fluorinated (-111) surface of monoclinic HfO2 with 18.3 F atoms per nm², surface Hf atom (bonded to 3 O and 4 F, and to P of the adsorbate; 2.1 Å below the adsorbate-free surface's top heavy atom) beside intact adsorbed PH3, coverage 0.76 per nm²; r2SCAN ΔSCF on r2SCAN+rVV10 geometries (remark: its lab check passed, but had no case like this; the surface is metastable, as it has a lower form; its calibration, in a metal, may not carry over; a bond of the surface opens; less sure for a transition metal in a compound); Hf 4f7/2 binding energy (referenced to the vacuum level of the adsorbate-free surface, calibrated to one measured line): 24.70 eV